Compound, Case, Method, Remark, Result
amorphous HfO2 on amorphous SiO2, O atom (bonded to 3 Hf at 2.05 to 2.37 Å; 5.3 Å from the defect's centre; 2.5 Å into the amorphous HfO2 from the interface) at interstitial H (charge -1; 1.8 Å into the amorphous SiO2 from the interface) in a stack, PBEsol ΔSCF on HSE06 geometries, atoms' shifts narrowly missed their lab check; one small model of the interface, "O 1s CLS vs. the same atom with the defect absent -0.12 eV; initial-state contribution to the O 1s core-level shift relative to the same atom without the defect -0.14 eV; screening part of the defect-induced O 1s core-level shift (same atom, with vs. without the defect) 0.02 eV"
TiN(100) (clean surface), "O atom (in C11H10Co2O5; bonded to C, and to Ti of the surface; O-C 1.19 Å, O-surface Ti 2.28 Å; one of 3 alike) of the adsorbed product of the step CCTBA → CO* + C11H10Co2O5* (CCTBA dissociates at its Co-C bond), coverage 0.86 per nm²", RPBE ΔSCF on r²SCAN+rVV10 geometries, not checked against measurements; the product may have lower forms, "ΔEB(O 1s) + Φ(adsorbate-free surface), relative to gaseous Co2(CO)6(HC≡CtBu), O bonded to C -3.86 eV"